Simulation summary

strontium nitride bromide (Sr$_{2}$NBr) [R-3m, #166] by r²SCAN => magnetic moment 0.00 μB/atom
Ca$_{4}$N$_{12}$P$_{6}$Te [I-43m, #217], ion: Cu, by: interstitial, directions: 1 by r²SCAN (on a learned potential's structures, which DFT didn't relax again where its forces were small, with any size correction from that potential's own relaxations) => Cu interstitial migration barrier 2.58 eV
CaFLaS$_{2}$ [P4/nmm, #129] by PET-OMat, on slabs that it relaxed and DFT didn't => mean surface energy γ of the equilibrium morphology, with slab geometries optimised by an ML potential alone 0.45 J/m^2, Wulff area fraction of the predominant crystal form, from slabs optimized solely with a machine-learned interatomic potential 62 %, flatness of the Wulff polyhedron from surface slabs optimised solely by an ML potential 1.43, Wulff shape elongation (slabs relaxed with an MLIP only) 1, equilibrium morphology sphericity from slabs optimized solely with a machine learning force field 0.84
MgNO$_{2}$Ta [P2$_{1}$/m, #11] by r²SCAN+rVV10 => ρ$_{calc}$ 7.37 g/cm^3, cohesive energy 6.50 eV per atom